Q: What does DFT (LDA) give for Al3Zn (P63/mmc) (remark: doubtful: it includes the strain energy of another functional's geometry)?
A: The energy of mixing from Al and Zn in the P63/mmc structure is 46.42 meV/atom.